DFT results

| Crystal | Symmetry | Method | Energy relative to the C2/m ordering [meV per atom] |
|---|---|---|---|
| ordered Mg₀.₅Zn₀.₅O | No. 123 | PBEsol | -0.590 |